- Li4IClBr2 (space group I-4): PET-OMat-S (machine-learned potential) mean atomic volume 26.1 A^3/atom
- pseudocubic Si3P4 (space group P-43m): LDA mean atomic volume 17.9 A^3/atom
- Hg2Cd3SeTe4 (space group R3m): PBEsol mean atomic volume 33.1 A^3/atom
- BeCsP (space group P63/mmc): r2SCAN mean atomic volume 24.4 A^3/atom
- Ge2W (space group I4/mmm): PBEsol mean atomic volume 14.9 A^3/atom
- ZnPb3Se2Te2 (space group R3m): r2SCAN mean atomic volume 30.5 A^3/atom
- PdV5 (space group Cmmm): HSE06 mean atomic volume 13.3 A^3/atom
- Zr3PdCu2Al3 (space group P-62m): HSE06 mean atomic volume 16.9 A^3/atom